[HSE06] Si-I, substitutional S, net magnetization 1 μB (q = +1), 0 μB (q = 0) (remark: such values missed their lab check): lattice relaxation energy in charge state +1, starting from the relaxed structure of charge state 0 = 0.02 eV, S (q = +1, from the q = 0 geometry) = 0.55, effective harmonic phonon energy of the q = +1 potential energy curve in the +1/0 configuration coordinate diagram = 36 meV, lattice relaxation energy in charge state 0, starting from the relaxed structure of charge state +1 = 0.02 eV, S (q = 0, from the q = +1 geometry) = 0.54, effective harmonic phonon energy of the q = 0 potential energy curve in the +1/0 configuration coordinate diagram = 36 meV
[GGA-PBEsol] w-Zn0.67Mg0.33O:Sr with Sr at 8.33% of cation sites, σ = 0, single SQS configuration, Zn28Mg16Sr4O48 (remark: not checked against measurements): c-axis longitudinal speed of sound under open-circuit conditions = 6.31 km/s
[ωB97X-D3(BJ)] product complex of the vapor-phase ligand redistribution Rh(CH2CHCH2)3 + SiH2Cl2 → RhH(CH2CHCH2)2 + SiHCl2CH2CHCH2, spin-zero state: interatomic distance R(Rh-C) for the bond cleaved during the reaction = 3.65 Å, bond order (Mayer) of the Rh–C bond broken on going from reactants to products = 0.02, interatomic distance R(Si-H) for the bond cleaved during the reaction = 1.89 Å, bond order (Mayer) of the Si–H bond broken on going from reactants to products = 0.37, Rh–H distance (bond formed in the reaction) = 1.61 Å, Rh-H MBO (bond formed on reaction) = 0.55
[transition-state theory on rev-vdW-DF2//r²SCAN+rVV10] SiOCH, modeled as methylated amorphous SiO2 with 2.8 Si-CH3 and 1.4 OH per nm², reaction [C5H8O2]H* + RuO4 → [C5H8O2]ORuO2(OH)* at a full inhibitor layer of pivalic acid (bound by tBuCOOH + OH* → C5H9O2* + H2O; 0.7 per nm²), cell footprint 1.45 nm², gas pressure set to 10 Pa (remark: not checked against measurements; one patch of a glass that a learned potential made; the slab may have a lower form; with estimated vibrations): Arrhenius activation energy of the surface reaction starting from the adsorbed state at 250 °C = 1.13 eV, log10 of the rate constant from the adsorbed state in s⁻¹ at 250 °C = 0.7, decadic logarithm of the reverse reaction rate constant, k in s⁻¹, at 250 °C = -2.5, decadic logarithm of the reaction probability per incident molecule at 250 °C = -11.4
[binary-encounter-Bethe (BEB) theory on Hartree-Fock orbitals with an ωB97M-V threshold] gaseous MoO2(NEt2), name: (diethylamido)dioxomolybdenum (remark: not checked against measurements; Hartree-Fock's electronic state may differ from DFT's): maximum total EI cross section = 18.3 Å², electron energy at which the ionization cross section peaks = 84 eV
[rev-vdW-DF2//r²SCAN+rVV10] chlorinated (-111) facet of m-HfO2 carrying 9.2 Cl per square nanometre, reaction Hf(NMe2)4* → Hf vacancy + Hf(NMe2)4(g) at a top Hf atom (originally bonded to 4 O and 3 Cl), cell area 1.31 nm² (remark: not checked against measurements; a state may be metastable; includes the strain of a crowded layer; may include a rearrangement of the surface): energy to desorb the etch product = 0.81 eV
[r²SCAN+SOC] Zn7Ta6 (space group #166), r²SCAN geometry: areal ballistic conductance for transport normal to the (0001) plane = 0.273 ×10¹⁵ S/m², areal ballistic conductance for transport normal to the (10-10) plane = 0.195 ×10¹⁵ S/m², areal ballistic conductance for transport normal to the (11-20) plane = 0.194 ×10¹⁵ S/m², areal ballistic conductance for transport normal to the (10-11) plane = 0.199 ×10¹⁵ S/m²
[r²SCAN+rVV10] a-TiO2 with an OH site density of 4.1 sites/nm², reaction MoCl5 → MoCl4* + Cl* (with one of the surface's O pulled off it and onto the Mo), supercell area of 1.46 nm² (remark: this method missed its lab check on barriers; a higher saddle may lie on the way; one patch of a glass that a learned potential made; other bonds change too): ΔETS (vs. separated reactants) = -1.41 eV
[r²SCAN+rVV10] tetragonal HfO2:Ce (P42/nmc, Ce at 12.5% of cations), coherent with the (001) plane of the polar phase at +2% biaxial strain, in its own most stable orientation, one SQS supercell (Hf28Ce4O64) (remark: the tetragonal cell is distorted, and is tetragonal only on average): average Bader charge of Ce = 2.41 e, average Bader charge of Hf = 2.72 e, average Bader charge of O = -1.34 e
[PBEsol ΔSCF on r²SCAN+rVV10 geometries] AlN(0001) with its top Al layer fully capped by NH2 and NH3 in a 3:1 ratio, surface N atom (bonded to 2 H and Al, and to Ga of the adsorbate; accepting 2 H bonds from N, donating 2 H bonds to N; 0.1 Å above the adsorbate-free surface's top heavy atom) beside intact adsorbed GaMe3, adsorbate coverage of 1.00 per nm² (remark: its lab check passed, but had no case like this; the slab has an unscreened polarization field; the slab's own field lowers the top's lines by roughly 0.55 eV against the substrate's): binding energy Eb of the nitrogen 1s level with respect to the vacuum level of the surface without adsorbates (calibrated to one measured line) = 401.73 eV, N 1s binding energy shift relative to the substrate peak = 0.89 eV
[HSE06] rutile SnO2 (space group P42/mnm), Mg on Sn's site, charge -1, spin 1/2, about Cs symmetry, nucleus: Sn with 6 O at 1.99 to 2.17 Å, 2.17 Å from the atom with the most spin (remark: the isotropic part lacks core polarization): principal ¹¹⁹Sn hyperfine coupling constant of smallest magnitude = 96.5 MHz, ¹¹⁹Sn hyperfine A-tensor eigenvalue with the second-largest absolute value = 102 MHz, principal ¹¹⁹Sn hyperfine coupling constant of largest magnitude = 117 MHz
[transition-state theory on r²SCAN+rVV10] (0001) face of 4H-SiC with a single OH on every outermost silicon, reaction O-H* + MoCl5 → O-MoCl4* + HCl, cell footprint 0.98 nm², gas pressure set to 10 Pa (remark: not checked against measurements; on the hexagonally stacked one of this polytype's two terraces): Ea,des of the gaseous product at 250 °C (Arrhenius) = 0.25 eV, base-10 logarithm of the Arrhenius A factor for release of the gaseous product from the surface, in s⁻¹, at 250 °C = 14.3, base-10 logarithm of the product desorption rate constant in s⁻¹ at 250 °C = 11.9